Simulation summary

tetragonal Ag5(PO4)Te (space group No. 129), holes in the valence band by r2SCAN+SOC (remark: The undoped crystal's own electrons and holes change the coefficient by 10 μV/K or more up to 10¹⁹ per cm³ at 900 K, and the second set's often at heavier doping and lower temperature too. Those values hang on the gap, and on giving electrons and holes the same relaxation time. r2SCAN usually makes a gap too narrow. HSE06 gives these bands a gap of 1.37 eV) => Seebeck coefficient (1e+18 cm⁻³ doping, 900 K) 251 μV K⁻¹, Seebeck coefficient (1e+19 cm⁻³ doping, 900 K) 497 μV K⁻¹, Seebeck coefficient (1e+20 cm⁻³ doping, 900 K) 316 μV K⁻¹, Seebeck coefficient (1e+21 cm⁻³ doping, 900 K) 135 μV K⁻¹
monoclinic AgPS3 (space group No. 12), n-type carriers by r2SCAN+SOC => Seebeck coefficient (1e+18 cm⁻³ doping, 900 K) -700 μV K⁻¹, Seebeck coefficient (1e+19 cm⁻³ doping, 900 K) -503 μV K⁻¹, Seebeck coefficient (1e+20 cm⁻³ doping, 900 K) -307 μV K⁻¹, Seebeck coefficient (1e+21 cm⁻³ doping, 900 K) -134 μV K⁻¹
cubic CaMgNiH4 (space group No. 198), holes in the valence band by r2SCAN+SOC => Seebeck coefficient (1e+18 cm⁻³ doping, 900 K) 839 μV K⁻¹, Seebeck coefficient (1e+19 cm⁻³ doping, 900 K) 640 μV K⁻¹, Seebeck coefficient (1e+20 cm⁻³ doping, 900 K) 442 μV K⁻¹, Seebeck coefficient (1e+21 cm⁻³ doping, 900 K) 244 μV K⁻¹
half-Heusler TmNiSb, holes in the valence band by HSE => Seebeck coefficient (1e+18 cm⁻³ doping, 900 K) 69 μV K⁻¹, Seebeck coefficient (1e+19 cm⁻³ doping, 900 K) 164 μV K⁻¹, Seebeck coefficient (1e+20 cm⁻³ doping, 900 K) 194 μV K⁻¹, Seebeck coefficient (1e+21 cm⁻³ doping, 900 K) 68 μV K⁻¹